RbFeF4 (P4/mmm) (ε_biax = +2% in the (001) plane) was studied in PBEsol (remark: doubtful: the result may have an error that comes from the set-up or the analysis), where its largest local spin magnetic moment μ_spin equals 3.741 Bohr magnetons.